Simulation summary

Q: What does r²SCAN give for monoclinic rubidium yttrium fluoride (Rb3YF7) (No. 8)?
A: The energy distance to the opposite-spin VBM is 0.03 eV.

Task: estimate the r²SCAN result for rhombohedral rubidium copper fluoride (Rb6CuF12) (No. 148).
Answer: energy distance to the opposite-spin VBM 0.53 eV